* In₃PdCa₃Ge₂ [P-62m], (10-10) surface, 6.3 Å thick layer: optB88-vdW (remark: doubtful: it includes the strain energy of another functional's geometry) surface energy γ 1.0 J/m2
* SrHOBr [C2/m], (010) surface, 6.4 Å thick layer: HSE06 surface energy γ 0.4 J/m2
* Bi₂Au₃Mg₈ [Cmmm], (010) surface, 7.3 Å thick layer: HSE12s (remark: doubtful: it includes the strain energy of another functional's geometry) surface energy γ 0.6 J/m2
* CoScBN [P4/nmm], (100) surface, 6.6 Å thick layer: PET-OMat-S (machine-learned potential) surface energy γ 2.1 J/m2
* WTi₂ [I4/mmm], (110) surface, 6.8 Å thick layer: r2SCAN+SOC surface energy γ 2.3 J/m2
* Zn₆Ni₅Mn [Immm], (001) surface, 16.9 Å thick layer: PBEsol surface energy γ 1.9 J/m2
* In₂AgAu₆ [P4₂/mnm], (100) surface, 4.4 Å thick layer: PET-OMAD-S (machine-learned potential) surface energy γ 1.0 J/m2
* B2 ScIr [Pm-3m], (110) surface, 6.8 Å film: rVV10 (remark: doubtful: it includes the strain energy of another functional's geometry) surface energy γ 2.0 J/m2
* NbMo [Fd-3m], (001) surface, 12.8 Å film: r²SCAN surface energy γ 3.3 J/m2
* Ga₂Si₂O₇ [C2/m], (110) surface, 14.5 Å thick layer: MACE-MPA-0 (machine-learned potential) surface energy γ 0.4 J/m2
* IrRu₅ [P-62m], (10-10) surface, 8.1 Å thick layer: PET-OMat-S (machine-learned potential) surface energy γ 3.3 J/m2
* BaLaSi2 [Cmcm], (100) surface, 6.8 Å film: r²SCAN surface energy γ 1.0 J/m2
* AgRuTi₄ [P4/mmm], (110) surface, 8.5 Å thick layer: mBEEF (remark: doubtful: it includes the strain energy of another functional's geometry) surface energy γ 2.1 J/m2
* Pt₅Ir₄ [I4/mmm], (100) surface, 16.5 Å thick layer: r²SCAN surface energy γ 2.3 J/m2
* TaGe [P2₁3], (001) surface, 5.1 Å thick layer: PBEsol surface energy γ 2.0 J/m2
* Hf₂C [Fd-3m], (001) surface, 13.8 Å thick layer: r²SCAN surface energy γ 2.0 J/m2
* TiNbO4 [Pmma], (100) surface, 3.9 Å film: MACE-MPA-0 (machine-learned potential) surface energy γ 0.4 J/m2
* Ce₂Si₇ [Cmmm], (110) surface, 17.1 Å thick layer: HSE06 (remark: doubtful: it includes the strain energy of another functional's geometry) surface energy γ 1.1 J/m2
* ZnPd₂Sc₃ [P4/mmm], (110) surface, 4.7 Å thick layer: PET-MAD-S 1.6 (machine-learned potential) surface energy γ 1.3 J/m2
* In₃RhCa₂ [P6₃/mmc], (10-10) surface, 15.3 Å thick layer: GAM (remark: doubtful: it includes the strain energy of another functional's geometry) surface energy γ 0.6 J/m2
* Ag₄Au₅Ge [P4/mmm], (101) surface, 11.4 Å thick layer: MS1 (remark: doubtful: it includes the strain energy of another functional's geometry) surface energy γ 0.9 J/m2
* MgZn2S2Se [Imm2], (100) surface, 9.7 Å film: rev-vdW-DF2 (remark: doubtful: it includes the strain energy of another functional's geometry) surface energy γ 0.6 J/m2
* AlPd₂Ti₂Sb [I-42d], (110) surface, 6.4 Å thick layer: r²SCAN surface energy γ 1.8 J/m2
* Zr2Al3 [P4/m], (110) surface, 18.7 Å film: HSE06 (remark: doubtful: it includes the strain energy of another functional's geometry) surface energy γ 2.3 J/m2
* Hf₂MgO₅ [Cmcm], (001) surface, 15.5 Å thick layer: optB88-vdW (remark: doubtful: it includes the strain energy of another functional's geometry) surface energy γ 1.9 J/m2
* Zn₄CdSe₂Te₃ [R3m], (11-20) surface, 8.4 Å thick layer: PBEsol surface energy γ 0.3 J/m2
* ZrRb₂Cl₄Br₂ [C2/m], (010) surface, 7.2 Å thick layer: r²SCAN surface energy γ 0.1 J/m2
* MgBa₂B₂S₆ [C2/m], (100) surface, 14.9 Å thick layer: HISS+SOC (remark: doubtful: it includes the strain energy of another functional's geometry) surface energy γ 0.4 J/m2
* NiHf₂AsP [P6₃/mmc], (10-10) surface, 13.0 Å thick layer: LDA (remark: doubtful: it includes the strain energy of another functional's geometry) surface energy γ 2.2 J/m2
* GaAl2B2As5 [R3m], (11-20) surface, 5.6 Å film: rev-vdW-DF2 (remark: doubtful: it includes the strain energy of another functional's geometry) surface energy γ 0.8 J/m2
* LaPd2GeSb [P4/nmm], (110) surface, 4.5 Å film: r2SCAN+SOC (remark: doubtful: it includes the strain energy of another functional's geometry) surface energy γ 1.0 J/m2
* Co₂BaF₆ [P-31m], (11-20) surface, 8.0 Å thick layer: HSE06 surface energy γ 0.5 J/m2